First-principles data

Calculations on Sn on Ga's site next to a vacancy of Ga in wurtzite GaN (space group P63mc) (in its lowest form at each charge) with r²SCAN (remark: not checked against measurements) yield a relaxation volume (charge -2, Fermi level at the valence band top) of 8.4 Å³, a relaxation volume (charge -2, Fermi level at the conduction band bottom) of -3.0 Å³, a slope of the formation energy with tensile biaxial strain in the (001) plane (charge -2, Fermi level at the valence band top) of -160 meV/%, a slope of the formation energy with tensile strain under uniaxial stress along [100] (charge -2, Fermi level at the valence band top, minimum over orientations) of -55 meV/% and a slope of the formation energy with tensile strain under uniaxial stress along [100] (charge -2, Fermi level at the valence band top, maximum over orientations) of -52 meV/%.
Calculations on one I atom captured by the Al monovacancy in TiAlN₂ (space group I4₁/amd) (I next to 6 N and 1 Ti, one Ti atom moved from its own site to a site of Al) with r²SCAN (remark: rough, from a coarse k-mesh) yield a relaxation volume of 17.5 Å³.
With PBEsol, we obtain for the Pd–vacancy pair in hcp Ti (lowest-energy structure on the migration pathway) (remark: a rival form or path lies close; this method missed its lab check) a relaxation volume of -10.8 Å³.
With r²SCAN, we obtain for a Ti dopant on a B site in cubic BN (ground-state configuration in each charge state) (remark: not checked against measurements) a relaxation volume (charge +1, Fermi level at the valence band top) of 11.5 Å³, a relaxation volume (charge +1, Fermi level at the conduction band bottom) of 12.0 Å³, a slope of the formation energy with tensile biaxial strain in the (001) plane (charge +1, Fermi level at the valence band top) of -440 meV/% and a slope of the formation energy with tensile strain under uniaxial stress along [110] (charge +1, Fermi level at the valence band top) of -222 meV/%.
Calculations on a Sc dopant on a Si site adjacent to an As dopant on a Si site in 4H-SiC (space group P6₃mc) (ground-state configuration in each charge state) with DD-r2SCAN (remark: not checked against measurements) yield a relaxation volume (charge +1, Fermi level at the valence band top) of 11.0 Å³, a relaxation volume (charge +1, Fermi level at the conduction band bottom) of 11.5 Å³, a slope of the formation energy with tensile biaxial strain in the (001) plane (charge +1, Fermi level at the valence band top) of -376 meV/%, a slope of the formation energy with tensile strain under uniaxial stress along [100] (charge +1, Fermi level at the valence band top, minimum over orientations) of -154 meV/% and a slope of the formation energy with tensile strain under uniaxial stress along [100] (charge +1, Fermi level at the valence band top, maximum over orientations) of -148 meV/%.
Calculations on the Zn interstitial in zinc blende BAs (lowest-energy structure on the migration pathway) with r²SCAN (remark: not checked against measurements) yield a relaxation volume (charge +2, Fermi level at the valence band top) of 16.4 Å³ and a relaxation volume (charge +2, Fermi level at the conduction band bottom) of 14.2 Å³.
With r²SCAN, we obtain for C on O's site next to Sr on Zr's site in monoclinic ZrO2 (space group P21/c) (in its lowest form at each charge) (remark: not checked against measurements) a relaxation volume (charge -1, Fermi level at the valence band top) of 17.9 Å³ and a relaxation volume (charge -1, Fermi level at the conduction band bottom) of 17.8 Å³.
Calculations on O trapped at a vacancy of Si in Ti3SiC2 (space group P63/mmc) (O next to 3 Ti) with r²SCAN (remark: rough, from a coarse k-mesh) yield a relaxation volume of 2.0 Å³.
With r²SCAN, we obtain for Tc on Al's site in α-Al2O3 (space group R-3c) (in its lowest form at each charge) (remark: not checked against measurements) a relaxation volume (charge 0) of 7.8 Å³.
Calculations on a Si dopant on an Al site adjacent to a Hf dopant on an Al site in wurtzite AlN (space group P6₃mc) (ground-state configuration in each charge state) with HSE06 (remark: not checked against measurements) yield a relaxation volume (charge 0) of 7.8 Å³, a slope of the formation energy with tensile biaxial strain in the (001) plane (charge 0) of -138 meV/%, a slope of the formation energy with tensile strain under uniaxial stress along [100] (charge 0, minimum over orientations) of -75 meV/% and a slope of the formation energy with tensile strain under uniaxial stress along [100] (charge 0, maximum over orientations) of -17 meV/%.
Calculations on the Ni interstitial in Si₂N₂O (space group Cmc2₁) (lowest-energy structure on the migration pathway) with r²SCAN (remark: a rival form or path lies close; not checked against measurements) yield a relaxation volume (charge +1, Fermi level at the valence band top) of -4.2 Å³ and a relaxation volume (charge +1, Fermi level at the conduction band bottom) of 6.5 Å³.
Calculations on a N dopant on an O site adjacent to an Al dopant on a Mg site in rock salt MgO (ground-state configuration in each charge state) with r²SCAN (remark: not checked against measurements) yield a relaxation volume (charge 0) of -0.9 Å³, a slope of the formation energy with tensile biaxial strain in the (001) plane (charge 0, minimum over orientations) of 7 meV/%, a slope of the formation energy with tensile biaxial strain in the (001) plane (charge 0, maximum over orientations) of 17 meV/%, a slope of the formation energy with tensile strain under uniaxial stress along [110] (charge 0, minimum over orientations) of 3 meV/% and a slope of the formation energy with tensile strain under uniaxial stress along [110] (charge 0, maximum over orientations) of 8 meV/%.
Calculations on interstitial Ni in zinc-blende GaP (space group F-43m) (in the lowest form on its migration path) with r²SCAN (remark: not checked against measurements) yield a relaxation volume (charge 0) of 5.9 Å³.
Calculations on the In vacancy adjacent to a S dopant on an As site in CuAu-type In₀.₅Ga₀.₅As (ordered alloy, lowest-energy configuration for each charge state) with r²SCAN (remark: the spin is unsure; not checked against measurements) yield a relaxation volume (charge 0) of -24.2 Å³, a slope of the formation energy with tensile biaxial strain in the (001) plane (charge 0) of 162 meV/%, a slope of the formation energy with tensile strain under uniaxial stress along [100] of the tetragonal cell (charge 0, minimum over orientations) of 51 meV/% and a slope of the formation energy with tensile strain under uniaxial stress along [100] of the tetragonal cell (charge 0, maximum over orientations) of 109 meV/%.
With DD-r2SCAN, we obtain for the O vacancy adjacent to antisite Si on the Hf sublattice in zircon-type HfSiO₄ (ground-state configuration in each charge state) (remark: not checked against measurements) a relaxation volume (charge 0) of -8.5 Å³, a slope of the formation energy with tensile biaxial strain in the (001) plane (charge 0) of 309 meV/%, a slope of the formation energy with tensile strain under uniaxial stress along [100] (charge 0, minimum over orientations) of 65 meV/% and a slope of the formation energy with tensile strain under uniaxial stress along [100] (charge 0, maximum over orientations) of 228 meV/%.
Calculations on a W dopant on a Hf site adjacent to a Ca dopant on a Hf site in m-HfO₂ (ground-state configuration in each charge state) with DD-r2SCAN (remark: not checked against measurements) yield a relaxation volume (charge 0) of 1.3 Å³, a slope of the formation energy with tensile biaxial strain in the (001) plane (charge 0) of -58 meV/% and a slope of the formation energy with tensile strain under uniaxial stress along [100] (charge 0) of -27 meV/%.
With r²SCAN, we obtain for the B interstitial in IrO₂ (space group P4₂/mnm) (lowest-energy site, B coordinated by 4 O) (remark: rough, from a coarse k-mesh) a relaxation volume of 8.3 Å³.
With HSE06, we obtain for the H interstitial adjacent to the Te vacancy in cubic ZnTe (ground-state configuration in each charge state) (remark: not checked against measurements) a relaxation volume (charge +1, Fermi level at the valence band top) of 0.7 Å³, a relaxation volume (charge +1, Fermi level at the conduction band bottom) of 18.2 Å³, a slope of the formation energy with tensile biaxial strain in the (001) plane (charge +1, Fermi level at the valence band top, minimum over orientations) of -27 meV/%, a slope of the formation energy with tensile biaxial strain in the (001) plane (charge +1, Fermi level at the valence band top, maximum over orientations) of 48 meV/%, a slope of the formation energy with tensile strain under uniaxial stress along [110] (charge +1, Fermi level at the valence band top, minimum over orientations) of -20 meV/% and a slope of the formation energy with tensile strain under uniaxial stress along [110] (charge +1, Fermi level at the valence band top, maximum over orientations) of 67 meV/%.
With r²SCAN, we obtain for Mn on Al's site in rhombohedral LaAlO3 (space group R-3c) (in its lowest form at each charge) (remark: rough, as the host's stress is far from linear; not checked against measurements) a relaxation volume (charge +1, Fermi level at the valence band top) of 1.1 Å³ and a relaxation volume (charge +1, Fermi level at the conduction band bottom) of 0.1 Å³.
With r²SCAN, we obtain for O at a vacancy of Pt near Pt on Al's site in Pt₂Al₃ (space group P3̄m1) (one Al(2d) atom replaced) a relaxation volume (180-site supercell) of -5.5 Å³, a distance from the defect atom to the nearest Al atom of 1.90 Å and a Bader charge of the O defect atom of -1.84 e.
With r²SCAN, we obtain for the Fe interstitial adjacent to a substitutional Ga dopant in diamond cubic Si (ground-state configuration in each charge state) a relaxation volume (charge +1, Fermi level at the valence band top) of 7.3 Å³, a relaxation volume (charge +1, Fermi level at the conduction band bottom) of 4.5 Å³, a slope of the formation energy with tensile biaxial strain in the (001) plane (charge +1, Fermi level at the valence band top, minimum over orientations) of -57 meV/%, a slope of the formation energy with tensile biaxial strain in the (001) plane (charge +1, Fermi level at the valence band top, maximum over orientations) of -54 meV/%, a slope of the formation energy with tensile strain under uniaxial stress along [110] (charge +1, Fermi level at the valence band top, minimum over orientations) of -38 meV/% and a slope of the formation energy with tensile strain under uniaxial stress along [110] (charge +1, Fermi level at the valence band top, maximum over orientations) of -12 meV/%.
Calculations on Ti on Ca's site next to a vacancy of Ca in CaF2 (space group Fm-3m) (in the lowest form on its migration path) with r²SCAN (remark: a rival form or path lies close; not checked against measurements) yield a relaxation volume (charge 0) of 6.1 Å³.
Calculations on the Cu interstitial in wurtzite BeO (lowest-energy structure on the migration pathway) with r²SCAN (remark: a rival form or path lies close; not checked against measurements) yield a relaxation volume (charge 0) of 18.6 Å³.
Calculations on an Y dopant on a Hf site adjacent to a W dopant on a Hf site in ordered Hf₀.₅Zr₀.₅O₂ (space group Pc) (ordered alloy, lowest-energy configuration for each charge state) with DD-r2SCAN (remark: not checked against measurements) yield a relaxation volume (charge 0) of 2.7 Å³.